Simulation summary

Crystal & Case & Method & Remark & Result \\
\hline
m-HfO2 (010) slab in vacuum (P21/c, 6 cation layers) & with 1 adsorbed H2O per face in a 26 Å² surface unit cell & HSE06 on r2SCAN+rVV10 geometries & not checked against measurements; sensitive to the arrangement of H; the k-mesh can miss a band edge & electron affinity from the bulk band edge for the surface with the higher vacuum level 2.19 eV; electron affinity from the bulk CBM at the surface with the lower vacuum level 1.89 eV \\
unsupported (110) nanosheet comprising 6 cationic layers of t-Hf0.5Zr0.5O2 (P42/nmc) & 1 HF adsorbed on each side of the slab per 26 Å² cell, Hf and Zr on alternating planes, indexed to a 3.6 × 3.6 × 5.2 Å bulk cell & r2SCAN+rVV10 & not checked against measurements; it may have no barrier to the lower form; sensitive to the arrangement of H; only metastable; the k-mesh can miss a band edge & average bulk-based EA of the two surfaces 3.31 eV \\